DFT results

DFT-r2SCAN gives AgCuLi2S2 (P-4m2) a V/N of 16.1 Å3/atom.